Relaxed structures from a DFT study of these cases:
- an O vacancy with added N near the interface of amorphous ZrO2 on amorphous Al2O3
- an O vacancy near the interface of amorphous ZrO2 on amorphous Al2O3

They can include metastable forms and reference structures, such as a clean host or a free molecule. Learned potentials proposed many of the starting structures, and made any amorphous part.

A periodic cell (Al52NO157Zr40, charge +1), relaxed in r2SCAN:
250
Lattice="11 0 0 0 11 0 0 0 23.5601" pbc="T T T"
O 0.717 4.508 0.106
Zr 0.022 6.536 0.182
Zr 1.12 9.469 0.319
Zr 4.617 2.236 0.436
O 2.321 0.142 0.508
O 9.61 3.079 0.507
O 3.833 5.361 0.505
O 6.977 7.185 0.52
Zr 8.11 1.787 0.809
O 9.903 8.171 1.008
Zr 7.943 8.859 1.049
Zr 4.42 9.993 1.036
O 1.393 7.619 1.444
O 4.325 7.732 1.436
O 8.513 10.907 1.393
O 0.842 1.918 1.63
O 7.448 4.936 1.588
O 6.229 9.769 1.78
Zr 5.396 5.733 1.908
O 4.321 1.021 1.995
O 4.994 3.624 2.038
Zr 10.986 3.776 2.149
O 10.2 5.758 2.091
O 0.588 9.933 2.262
O 6.947 1.616 2.584
O 3.187 9.808 2.656
Zr 2.008 0.579 2.756
Zr 10.639 8.136 2.938
O 1.649 4.285 3.003
O 8.472 8.947 3.11
Zr 2.967 7.856 3.233
Zr 8.331 5.323 3.39
O 3.946 6.08 3.376
O 6.677 6.668 3.377
Zr 7.389 10.764 3.388
Zr 5.165 2.321 3.611
O 9.519 3.558 3.607
O 1.207 7.017 3.951
O 3.258 1.565 4.108
O 6.971 3.917 4.228
O 9.007 0.648 4.263
O 9.439 6.957 4.333
O 0.948 0.705 4.478
O 6.096 9.576 4.488
Zr 2.697 4.863 4.564
O 4.426 3.841 4.736
O 10.972 9.018 4.831
Zr 7.495 7.93 4.891
Zr 8.346 2.468 5.036
O 3.434 8.37 5.109
O 6.457 1.455 5.171
O 1.736 3.336 5.609
Zr 10.378 10.787 5.572
O 7.58 5.971 5.719
Zr 0.129 7.129 5.782
O 8.559 9.495 5.779
Zr 2.316 1.365 5.98
Zr 5.861 4.75 5.988
O 1.713 5.838 6.119
Zr 4.78 9.419 6.141
O 4.158 0.386 6.274
O 10.036 1.918 6.29
O 10.239 5.379 6.439
O 4.235 5.925 6.442
O 7.769 3.456 6.732
O 6.468 8.27 6.659
O 1.278 10.828 6.804
O 4.917 3.239 7.192
Zr 0.743 4.118 7.217
Zr 5.781 1.367 7.417
O 1.035 8.012 7.385
O 7.793 0.724 7.641
Zr 8.49 5.248 7.577
O 9.923 10.399 7.649
Zr 2.908 6.862 7.654
Zr 7.837 9.527 7.689
O 1.607 2.336 7.914
O 8.982 7.487 7.949
O 3.695 8.74 7.938
O 5.819 10.317 7.943
O 6.437 5.293 7.98
Zr 9.533 1.577 8.263
O 10.037 3.71 8.413
O 1.582 5.422 8.537
Zr 0.729 9.787 8.462
O 3.951 0.992 8.848
Zr 5.131 4.181 9.02
O 6.168 2.357 9.24
O 4.101 6.042 9.369
O 0.014 0.739 9.53
Zr 4.279 10.067 9.495
O 8.588 5.498 9.612
Zr 2.249 1.757 9.776
O 3.254 3.641 9.799
O 8.425 9.406 9.765
O 2.168 10.394 9.83
Zr 9.344 7.434 9.927
O 8.933 2.172 10.129
O 5.762 8.552 10.053
O 0.013 8.661 10.063
O 2.304 7.405 10.256
Zr 2.184 5.324 10.478
O 0.85 3.735 10.648
Zr 9.674 4.032 10.615
O 5.74 10.956 10.769
Zr 4.475 7.316 10.972
O 5.708 4.08 11.057
O 10.585 6.12 11.115
Zr 5.657 1.926 11.168
Zr 7.159 9.669 11.282
Zr 10.16 0.822 11.461
O 3.727 1.634 11.452
O 7.771 7.482 11.452
O 3.682 9.122 11.452
Zr 1.56 8.951 11.561
O 1.303 1.423 11.75
O 8.154 0.411 11.957
N 6.498 6.762 11.991
O 8.404 4.463 12.204
Al 6.714 4.89 12.188
O 3.375 5.96 12.186
O 10.21 2.694 12.266
O 10.917 10.07 12.314
Al 0.909 3.157 12.365
Al 2.755 1.23 12.905
Al 10.832 6.29 12.867
O 6.47 2.172 12.999
O 1.204 7.447 13.003
O 0.717 4.787 13.187
O 7.258 9.145 13.297
Al 7.597 7.372 13.389
O 2.112 10.482 13.384
Al 8.112 1.384 13.544
O 2.247 2.906 13.536
O 9.171 6.435 13.697
O 4.251 0.667 13.848
Al 2.825 6.617 13.797
O 9.808 0.747 13.871
O 6.688 4.776 13.976
Al 0.32 10.686 14.061
Al 8.468 4.581 14.151
O 3.562 8.233 14.171
Al 3.568 10.039 14.428
Al 5.614 1.569 14.459
O 8.662 2.853 14.484
O 4.449 5.956 14.649
O 7.043 0.528 14.764
Al 1.559 4.088 14.832
Al 6.912 9.778 14.929
O 6.791 7.342 15.028
O 0.864 1.211 15.063
Al 10.24 2.139 15.09
O 2.005 5.829 15.235
Al 4.912 7.615 15.236
Al 5.485 4.71 15.27
O 5.218 9.524 15.429
O 10.825 9.66 15.413
O 5.257 2.936 15.524
O 10.848 3.865 15.468
O 8.248 9.21 15.926
O 8.453 5.238 15.966
O 3.022 10.757 15.958
Al 2.186 1.324 16.227
O 2.394 3.18 16.164
Al 8.234 7.363 16.188
O 9.999 7.105 16.425
O 9.67 1.256 16.519
Al 10.258 5.198 16.615
Al 9.368 10.459 16.573
Al 0.08 8.48 16.703
O 4.332 7.423 16.892
Al 2.263 6.257 16.986
O 5.882 4.938 17.053
O 5.26 0.803 17.235
Al 4.352 10.328 17.158
Al 5.505 2.472 17.284
O 1.646 7.931 17.343
O 7.252 2.876 17.537
Al 7.662 4.678 17.515
O 0.722 5.52 17.546
O 7.373 7.175 17.731
O 8.043 0.017 17.824
Al 8.526 1.695 17.754
O 10.379 9.718 17.839
O 2.456 1.538 17.936
Al 2.529 3.383 17.955
Al 5.63 7.671 18.036
O 9.572 4.378 18.1
O 3.192 5.188 18.06
O 5.583 9.411 18.194
O 3.012 10.082 18.41
O 4.397 3.17 18.554
Al 4.897 4.996 18.612
Al 2.155 8.668 18.877
Al 6.958 10.233 18.919
O 1.153 3.561 19.127
Al 0.143 5.071 19.231
O 9.144 2.066 19.333
O 7.62 5.122 19.268
O 5.312 6.594 19.363
Al 2.662 0.518 19.451
Al 8.043 6.949 19.476
Al 10.694 10.38 19.451
O 9.775 6.837 19.66
O 7.707 8.841 19.706
O 0.844 0.64 19.758
Al 8.809 3.838 19.782
O 0.701 8.99 19.855
O 1.131 6.231 20.218
O 3.053 7.92 20.174
O 6.689 0.436 20.261
Al 0.966 2.324 20.379
O 5.328 4.423 20.419
O 2.725 2.02 20.463
Al 3.956 3.224 20.576
Al 0.027 7.559 20.621
O 9.431 10.779 20.588
Al 8.258 1.28 20.714
O 10.251 4.241 20.735
O 3.72 10.657 20.776
Al 2.699 6.313 21.024
O 7.826 3.035 21.055
Al 5.753 6.054 21.135
O 7.284 6.955 21.177
Al 5.264 0.3 21.441
O 2.973 4.539 21.36
Al 7.231 8.688 21.395
Al 3.954 8.914 21.359
O 5.041 2.22 21.589
O 5.652 9.373 21.659
Al 6.361 3.441 21.837
O 4.377 6.941 21.904
O 0.417 2.403 22.086
O 0.087 8.076 22.327
Al 9.472 10.614 22.345
O 8.418 1.004 22.49
Al 10.324 3.85 22.543
O 6.391 5.049 22.553
O 8.346 9.28 22.608
O 2.014 6.396 22.739
O 9.389 5.495 22.937
O 3.141 8.887 23.043
Al 2.493 4.543 23.129
O 0.024 10.946 23.058
O 5.1 0.343 23.226
O 2.745 2.77 23.437
Al 1.255 1.527 23.46
O 6.552 2.701 23.507
Al 7.723 5.679 23.517
Al 3.51 7.083 23.524

A periodic cell (Al52NO157Zr40, charge +1), relaxed in r2SCAN:
250
Lattice="11 0 0 0 11 0 0 0 23.5601" pbc="T T T"
O 0.68 4.502 0.141
Al 3.266 7.128 0.091
Zr 0 6.553 0.171
Zr 4.601 2.244 0.434
Zr 1.086 9.46 0.372
O 9.578 3.092 0.518
O 2.286 0.144 0.571
O 3.717 5.403 0.554
O 7.035 7.211 0.552
Zr 8.102 1.78 0.816
O 10.052 8.288 1.036
Zr 7.991 8.894 1.037
Zr 4.453 9.978 1.056
O 1.622 7.552 1.293
O 4.345 7.769 1.433
O 8.565 10.922 1.417
O 7.419 4.961 1.609
O 0.821 1.939 1.655
O 6.285 9.802 1.76
Zr 5.348 5.797 1.882
O 4.325 1.054 1.998
O 4.98 3.662 2.027
O 10.191 5.862 2.115
Zr 10.981 3.799 2.158
O 0.721 9.828 2.377
O 6.947 1.607 2.606
O 3.301 9.859 2.739
Zr 2.058 0.597 2.753
O 1.612 4.325 3.049
Zr 10.617 8.079 3.038
O 8.479 8.93 3.105
Zr 2.963 7.927 3.294
Zr 8.288 5.353 3.402
O 3.931 6.139 3.384
O 6.636 6.708 3.392
Zr 7.439 10.768 3.439
Zr 5.179 2.373 3.599
O 9.486 3.611 3.584
O 1.223 7.093 3.938
O 3.28 1.601 4.102
O 9.068 0.765 4.181
O 6.943 3.943 4.235
O 9.383 6.977 4.399
O 0.963 0.773 4.452
O 6.03 9.588 4.452
Zr 2.674 4.961 4.584
O 4.404 3.874 4.75
Zr 7.447 7.957 4.884
Zr 8.349 2.518 5.033
O 10.882 8.995 4.951
O 6.479 1.487 5.209
O 3.423 8.38 5.237
Zr 10.401 10.867 5.507
O 1.776 3.405 5.637
O 8.443 9.729 5.629
O 7.528 6.005 5.723
Zr 2.342 1.438 5.958
Zr 5.839 4.765 6.005
Zr 10.931 7.17 6.023
O 1.626 5.924 6.132
Zr 4.789 9.53 6.144
O 4.167 0.502 6.309
O 10.022 1.976 6.28
O 10.207 5.199 6.285
O 4.201 5.96 6.373
O 7.687 3.485 6.741
O 6.5 8.37 6.674
O 1.319 10.887 6.75
Zr 0.749 4.165 7.213
O 4.885 3.367 7.299
O 1.12 8.123 7.417
Zr 5.796 1.537 7.472
Zr 8.508 5.272 7.538
Zr 2.942 6.975 7.54
O 9.397 7.352 7.643
Zr 7.826 9.758 7.576
O 9.947 10.49 7.569
O 7.806 0.869 7.726
O 1.579 2.358 7.931
O 5.836 10.445 7.905
O 6.447 5.391 8.001
O 3.761 8.814 7.993
Zr 9.602 1.648 8.277
O 10.037 3.757 8.412
Zr 0.782 9.917 8.426
O 1.549 5.557 8.531
O 4.061 1.141 8.887
Zr 5.177 4.345 9.142
O 6.257 2.583 9.326
O 4.05 6.186 9.377
O 0.028 0.753 9.546
O 8.438 9.328 9.485
Zr 4.36 10.201 9.508
O 8.646 5.613 9.566
Zr 2.28 1.851 9.793
O 3.26 3.722 9.758
Zr 9.532 7.479 9.844
O 2.233 10.521 9.781
O 0.134 8.746 10.032
O 5.802 8.585 10.114
O 9.001 2.204 10.172
Zr 2.125 5.362 10.429
O 0.895 3.695 10.634
Zr 9.639 4.107 10.64
O 2.298 7.414 10.596
O 5.905 0.048 10.679
Zr 4.434 7.457 11.006
O 10.726 6.079 11.052
Zr 5.684 2.002 11.189
Zr 7.326 9.656 11.174
O 5.442 4.155 11.313
O 3.709 9.305 11.427
Zr 10.212 0.902 11.49
O 3.751 1.638 11.47
O 8.456 7.814 11.509
Zr 1.581 9.075 11.584
O 1.338 1.445 11.79
O 8.266 0.35 11.956
O 8.476 4.463 12.209
O 10.273 2.766 12.343
O 3.453 5.797 12.267
N 6.059 6.698 12.304
O 10.944 10.126 12.314
Al 0.974 3.213 12.381
Al 5.236 5.126 12.82
Al 10.755 6.29 12.834
Al 2.786 1.216 12.927
O 6.493 2.001 13.019
O 1.079 7.503 13.05
Al 7.654 7.336 13.067
O 0.843 4.879 13.176
O 7.124 9.106 13.16
O 2.13 10.429 13.423
Al 8.118 1.268 13.581
O 2.309 2.922 13.558
O 9.118 6.371 13.682
Al 2.544 6.603 13.691
O 4.258 0.601 13.839
O 9.835 0.728 13.889
O 6.491 4.447 14.021
Al 8.274 4.48 14.028
O 3.551 8.076 14.049
Al 0.328 10.659 14.082
Al 3.616 9.958 14.425
Al 5.649 1.429 14.468
O 8.628 2.786 14.48
O 4.531 5.668 14.532
O 7.051 0.372 14.799
Al 6.884 9.588 14.847
Al 1.603 4.067 14.865
O 6.773 7.292 14.874
O 0.901 1.183 15.061
Al 10.241 2.118 15.079
Al 4.913 7.451 15.096
O 2.091 5.798 15.245
O 5.179 9.38 15.328
O 10.883 3.821 15.433
Al 5.465 4.434 15.445
O 10.832 9.612 15.408
O 5.239 2.646 15.709
O 8.399 5.17 15.912
O 8.245 9.101 15.859
Al 8.222 7.224 16.042
O 3.124 10.77 15.969
Al 2.208 1.306 16.231
O 2.43 3.156 16.188
O 10.002 7.022 16.357
O 9.689 1.203 16.511
Al 10.257 5.153 16.558
Al 9.313 10.389 16.554
O 4.283 7.176 16.741
Al 0.053 8.414 16.691
Al 2.348 6.235 16.997
O 5.856 4.84 17.121
O 1.634 7.883 17.349
Al 4.267 10.277 17.276
Al 5.544 2.282 17.482
Al 7.667 4.663 17.519
O 0.75 5.464 17.491
O 7.266 2.818 17.588
O 7.344 7.054 17.622
O 5.369 0.591 17.719
Al 8.563 1.646 17.761
O 10.338 9.65 17.82
O 8.021 10.978 17.791
O 2.511 1.497 17.942
Al 5.585 7.5 17.913
Al 2.537 3.343 17.985
O 9.566 4.373 18.075
O 3.198 5.114 18.113
O 5.471 9.215 18.089
O 2.901 10.042 18.429
O 4.41 3.094 18.642
Al 4.904 4.91 18.696
Al 6.742 10.288 18.779
Al 2.076 8.615 18.909
O 1.124 3.505 19.105
Al 0.141 5.026 19.179
O 9.15 2.042 19.348
O 7.598 5.094 19.27
O 5.289 6.549 19.337
Al 7.959 6.967 19.431
Al 10.643 10.346 19.426
Al 2.62 0.483 19.488
O 9.69 6.872 19.633
O 7.551 8.862 19.602
O 0.795 0.62 19.728
Al 8.784 3.819 19.79
O 0.641 8.968 19.87
O 1.091 6.226 20.148
O 3.024 7.894 20.172
O 6.648 0.404 20.267
Al 0.906 2.295 20.386
O 2.669 1.989 20.494
O 5.29 4.422 20.487
Al 3.911 3.189 20.626
Al 10.956 7.524 20.606
O 9.396 10.749 20.576
Al 8.215 1.244 20.708
O 10.237 4.23 20.725
O 3.699 10.623 20.767
O 7.781 3.011 21.039
Al 2.655 6.294 21.013
Al 5.694 6.088 21.186
O 7.226 6.988 21.151
Al 7.2 8.736 21.326
O 2.921 4.513 21.356
Al 3.925 8.86 21.395
Al 5.234 0.27 21.454
O 5.016 2.208 21.617
O 5.614 9.364 21.702
Al 6.338 3.452 21.85
O 4.292 6.942 21.946
O 0.383 2.397 22.101
O 0.016 8.046 22.306
Al 9.473 10.607 22.328
O 8.412 0.996 22.489
Al 10.3 3.848 22.551
O 6.368 5.069 22.587
O 8.333 9.276 22.578
O 1.916 6.35 22.669
O 9.372 5.493 22.94
Al 2.448 4.542 23.131
O 3.072 8.915 23.05
O 0.015 10.944 23.067
O 5.066 0.343 23.237
O 2.719 2.768 23.442
Al 1.225 1.525 23.483
O 6.544 2.705 23.515
Al 7.715 5.685 23.54

A periodic cell (Al52NO157Zr40, charge +2, net moment 1 μB), relaxed in r2SCAN:
250
Lattice="11 0 0 0 11 0 0 0 23.5601" pbc="T T T"
O 0.747 4.492 0.134
Al 3.32 7.118 0.054
Zr 0.069 6.534 0.169
Zr 4.635 2.27 0.434
Zr 1.141 9.443 0.365
O 9.64 3.074 0.514
O 3.773 5.388 0.512
O 7.135 7.222 0.494
O 2.341 0.126 0.567
Zr 8.14 1.795 0.825
Zr 4.491 9.972 0.995
O 10.136 8.259 1.071
Zr 8.08 8.869 1.069
O 1.723 7.533 1.223
O 4.411 7.755 1.385
O 8.596 10.932 1.433
O 7.469 4.941 1.602
O 0.886 1.913 1.661
O 6.325 9.78 1.722
Zr 5.371 5.768 1.875
O 4.333 1.1 2.003
O 5.017 3.674 2.005
O 10.269 5.831 2.118
Zr 0.022 3.772 2.17
O 0.833 9.758 2.399
O 6.976 1.637 2.607
O 3.397 9.866 2.684
Zr 2.095 0.55 2.767
O 1.652 4.27 3.06
Zr 10.701 7.981 3.076
O 8.504 8.931 3.13
Zr 3.022 7.921 3.198
Zr 8.293 5.303 3.42
O 3.977 6.133 3.367
O 6.68 6.681 3.361
Zr 7.393 10.767 3.359
Zr 5.165 2.394 3.608
O 9.492 3.544 3.58
O 1.343 6.98 3.822
O 3.338 1.474 4.198
O 6.939 3.917 4.249
O 8.972 0.634 4.33
O 0.933 0.75 4.444
O 9.409 6.923 4.397
O 6.109 9.609 4.505
Zr 2.616 5.059 4.594
O 4.359 3.913 4.686
Zr 7.465 7.928 4.882
O 10.996 8.914 4.95
Zr 8.343 2.475 5.054
O 3.465 8.41 5.118
O 6.396 1.481 5.192
Zr 10.418 10.759 5.544
O 1.775 3.438 5.636
O 7.497 5.973 5.737
O 8.616 9.424 5.772
Zr 2.242 1.447 5.961
Zr 5.762 4.778 5.984
O 1.498 5.96 6.165
Zr 10.781 7.169 6.154
Zr 4.786 9.418 6.162
O 10.058 1.997 6.282
O 10.102 5.174 6.311
O 4.065 0.456 6.435
O 4.078 5.923 6.413
O 6.463 8.292 6.67
O 7.665 3.408 6.76
O 1.268 10.858 6.767
O 4.846 3.287 7.19
Zr 0.665 4.143 7.186
Zr 5.815 1.469 7.363
O 1.058 8.109 7.491
O 7.817 0.788 7.581
Zr 8.421 5.213 7.587
Zr 7.814 9.671 7.615
O 9.933 10.474 7.619
Zr 2.812 6.899 7.676
O 9.351 7.294 7.739
O 1.495 2.334 7.91
O 5.832 10.387 7.895
O 6.364 5.308 7.991
O 3.762 8.729 7.972
Zr 9.557 1.623 8.247
O 9.967 3.747 8.451
O 1.475 5.453 8.546
Zr 0.746 9.89 8.48
O 3.99 1.058 8.683
Zr 5.05 4.199 9.046
O 6.146 2.387 9.219
O 4.023 6.048 9.399
O 8.392 9.289 9.532
Zr 4.323 10.054 9.509
O 0.004 0.777 9.553
O 8.557 5.574 9.622
Zr 2.146 1.822 9.779
O 3.167 3.646 9.78
O 2.23 10.516 9.753
Zr 9.476 7.435 9.937
O 8.895 2.165 10.129
O 5.774 8.495 10.144
O 0.043 8.758 10.089
O 2.237 7.427 10.298
Zr 2.066 5.346 10.491
O 0.803 3.673 10.633
Zr 9.588 4.036 10.626
O 5.858 10.954 10.598
Zr 4.411 7.296 11.029
Zr 5.711 1.871 11.14
O 5.603 4.001 11.072
O 10.683 6.055 11.097
Zr 7.263 9.596 11.216
O 3.748 1.524 11.315
O 3.649 9.171 11.408
Zr 10.149 0.839 11.482
O 8.428 7.82 11.61
Zr 1.543 8.96 11.604
O 1.301 1.429 11.753
O 8.168 0.373 11.952
O 8.261 4.448 12.172
O 3.229 5.928 12.189
N 6.133 6.624 12.236
O 10.177 2.709 12.283
Al 6.536 4.811 12.274
O 10.933 10.117 12.33
Al 0.89 3.15 12.372
Al 2.785 1.21 12.838
Al 10.796 6.273 12.878
O 6.492 2.161 12.983
O 1.14 7.468 13.037
O 0.698 4.764 13.208
Al 7.594 7.381 13.186
O 7.059 9.154 13.223
O 2.123 10.488 13.395
O 2.27 2.889 13.511
Al 8.115 1.365 13.555
O 4.296 0.636 13.742
O 9.147 6.321 13.71
Al 2.771 6.609 13.8
O 9.803 0.748 13.886
O 6.624 4.64 14.057
Al 8.418 4.569 14.123
O 3.572 8.214 14.127
Al 0.329 10.704 14.072
Al 5.619 1.549 14.413
Al 3.601 10.035 14.405
O 8.659 2.849 14.487
O 4.393 5.895 14.63
O 7.029 0.512 14.77
Al 1.545 4.081 14.822
O 6.798 7.33 14.945
Al 6.882 9.745 14.876
O 0.855 1.229 15.073
Al 10.227 2.141 15.107
O 1.955 5.832 15.241
Al 4.93 7.562 15.175
Al 5.376 4.622 15.28
O 5.203 9.511 15.446
O 10.84 9.67 15.418
O 10.842 3.858 15.511
O 5.192 2.824 15.573
O 8.25 9.202 15.852
O 3.108 10.84 15.921
O 8.452 5.212 15.973
Al 8.215 7.361 16.106
Al 2.197 1.35 16.205
O 2.397 3.205 16.158
O 9.988 7.111 16.387
O 9.655 1.244 16.525
Al 10.252 5.253 16.565
Al 9.356 10.438 16.553
Al 0.078 8.481 16.696
O 4.337 7.36 16.839
O 5.836 4.91 17.038
Al 2.245 6.25 16.978
Al 4.365 10.299 17.16
Al 5.478 2.393 17.332
O 1.639 7.918 17.335
Al 7.58 4.619 17.407
O 5.31 0.724 17.494
O 7.23 2.844 17.517
O 0.687 5.515 17.553
Al 8.488 1.642 17.745
O 7.385 7.177 17.696
O 10.362 9.701 17.837
O 8.024 10.972 17.798
O 2.476 1.548 17.916
Al 2.506 3.38 17.956
Al 5.622 7.623 17.99
O 3.16 5.176 18.058
O 9.552 4.418 18.161
O 5.555 9.338 18.205
O 2.989 10.076 18.36
O 4.392 3.176 18.571
Al 4.857 4.988 18.596
Al 2.168 8.658 18.865
Al 6.888 10.254 18.891
O 1.126 3.546 19.127
O 7.774 5.093 19.161
O 9.13 2.042 19.311
Al 0.18 5.099 19.264
O 5.336 6.552 19.331
Al 2.704 0.506 19.425
Al 8.092 7.08 19.424
Al 10.72 10.384 19.437
O 9.806 6.856 19.648
O 0.882 0.636 19.742
O 7.72 8.894 19.705
Al 8.877 3.763 19.828
O 0.727 8.998 19.848
O 3.11 7.921 20.129
O 1.184 6.264 20.163
O 6.707 0.436 20.267
O 2.775 2.015 20.436
Al 1.022 2.301 20.392
O 5.455 4.417 20.389
Al 4.029 3.205 20.541
Al 0.066 7.57 20.619
O 9.479 10.799 20.593
Al 8.272 1.249 20.73
O 3.773 10.64 20.734
O 10.285 4.263 20.754
Al 2.756 6.319 20.988
O 7.874 3.032 21.082
O 7.295 6.95 21.09
Al 5.747 6.072 21.164
O 3.064 4.534 21.299
Al 5.286 0.301 21.444
Al 7.268 8.689 21.412
Al 3.991 8.889 21.361
O 5.093 2.229 21.578
O 5.687 9.37 21.7
Al 6.404 3.454 21.857
O 4.361 6.95 21.915
O 0.448 2.397 22.086
O 0.097 8.067 22.319
Al 9.528 10.622 22.347
O 8.436 0.986 22.505
Al 10.365 3.843 22.567
O 6.414 5.074 22.576
O 1.978 6.325 22.626
O 8.429 9.264 22.603
O 9.432 5.486 22.95
O 3.131 8.916 23.009
Al 2.51 4.535 23.081
O 0.062 10.954 23.097
O 5.11 0.374 23.223
O 2.763 2.761 23.398
Al 1.276 1.512 23.486
O 6.588 2.713 23.514
Al 7.772 5.666 23.545
